{"formula": "YVO4", "sg": "I41/amd", "case": "Pt substituting for V, 25% Pt", "xc": "HSE06 hybrid DFT", "calculated widest gap in the density of states around E_F [eV]": 1.860, "calculated HOMO-LUMO energy gap ΔE_HL [eV]": 1.860, "net spin magnetisation per cell [Bohr magnetons]": 1, "maximum atom-resolved spin moment [Bohr magnetons]": 0.453, "expt.": "undoped YVO4 (I41/amd): band gap 3.7 eV (phosphor host, Eu activated)"}
{"formula": "Pb7S3Se4", "sg": "Cm", "case": "Te substituting for Se (site 1 of 4), 1 in 12", "xc": "DD-RSH-CAM", "calculated widest gap in the density of states around E_F [eV]": 0.571, "calculated HOMO-LUMO energy gap ΔE_HL [eV]": 0.571}
{"formula": "monoclinic Ca4O3F2", "sg": "No. 12", "case": "S_O center (6-fold site), sublattice concentration 1/9", "xc": "HSE06 hybrid DFT", "calculated widest gap in the density of states around E_F [eV]": 4.868, "calculated HOMO-LUMO energy gap ΔE_HL [eV]": 4.868}
{"formula": "thortveitite-type Sc2Ge2O7", "sg": "No. 12", "case": "Si_Ge center, sublattice concentration 1/6", "xc": "HSE06 hybrid DFT", "calculated widest gap in the density of states around E_F [eV]": 6.484, "calculated HOMO-LUMO energy gap ΔE_HL [eV]": 6.484}
{"formula": "Zr3S2Se4", "case": "S_Se[0] center (site 2 of 2) in a sheet, 27-site supercell", "xc": "mBEEF", "calculated widest gap in the density of states around E_F [eV]": 1.179, "calculated HOMO-LUMO energy gap ΔE_HL [eV]": 1.179}
{"formula": "monoclinic CuSi2P3", "sg": "No. 9", "case": "As_P center (site 2 of 3), sublattice concentration 1/18", "xc": "GGA-PBEsol", "remark": "doubtful: the cell isn't fully relaxed", "calculated widest gap in the density of states around E_F [eV]": 0.298, "calculated HOMO-LUMO energy gap ΔE_HL [eV]": 0.298}
{"formula": "orthorhombic Ba3SnS4", "sg": "No. 25", "case": "S_Sn[0] center, 32-site supercell", "xc": "SCAN0", "calculated widest gap in the density of states around E_F [eV]": 3.167, "calculated HOMO-LUMO energy gap ΔE_HL [eV]": 3.167}
{"formula": "cinnabar-type HgO", "case": "Ir_Hg center, sublattice concentration 1/12", "xc": "DD-r2SCANH", "remark": "doubtful", "calculated widest gap in the density of states around E_F [eV]": 0.779, "expt.": "undoped HgO (Pnma): band gap 2.2 eV"}
{"formula": "monoclinic Cd4Se3Te", "sg": "No. 6", "case": "H_i[0] center, 32-site supercell", "xc": "HSE06 hybrid DFT", "calculated widest gap in the density of states around E_F [eV]": 1.196, "calculated HOMO-LUMO energy gap ΔE_HL [eV]": 0.000}
{"formula": "cubic HfAuAl", "sg": "No. 216", "xc": "HSE06 hybrid DFT", "calculated widest gap in the density of states around E_F [eV]": 0.942, "calculated HOMO-LUMO energy gap ΔE_HL [eV]": 0.942}
{"formula": "In5AlP3Sb3", "sg": "Cm", "xc": "HISS", "calculated widest gap in the density of states around E_F [eV]": 0.933, "calculated HOMO-LUMO energy gap ΔE_HL [eV]": 0.933}
{"formula": "trigonal Ca3Cu2Zn2P4", "sg": "No. 164", "case": "V_Ca[0] center (next to 6 Cu and 6 P), 33-site supercell", "xc": "HSE06 hybrid DFT", "calculated widest gap in the density of states around E_F [eV]": 0.648, "calculated HOMO-LUMO energy gap ΔE_HL [eV]": 0.000}
{"formula": "W2Mo3S9Se", "case": "N_S center (site 8 of 9) in a sheet, with 11.1% nitrogen", "xc": "HSE06 hybrid DFT", "calculated widest gap in the density of states around E_F [eV]": 0.405, "calculated HOMO-LUMO energy gap ΔE_HL [eV]": 0.000}
{"formula": "Sc3PdAg3O8", "sg": "C2/m", "xc": "HSE06 hybrid DFT", "calculated widest gap in the density of states around E_F [eV]": 2.247, "calculated HOMO-LUMO energy gap ΔE_HL [eV]": 2.247}
{"formula": "monoclinic CaWO4", "sg": "No. 15", "case": "W_i[0] center, 24-site supercell", "xc": "DD-r2SCANH", "remark": "doubtful", "calculated widest gap in the density of states around E_F [eV]": 3.166}
{"formula": "spinel GeCu2O4", "sg": "No. 141", "case": "Mo_Cu center, sublattice concentration 1/8", "xc": "HSE12s", "calculated widest gap in the density of states around E_F [eV]": 0.993, "calculated HOMO-LUMO energy gap ΔE_HL [eV]": 0.993, "net spin magnetisation per cell [Bohr magnetons]": 3, "maximum atom-resolved spin moment [Bohr magnetons]": 2.508}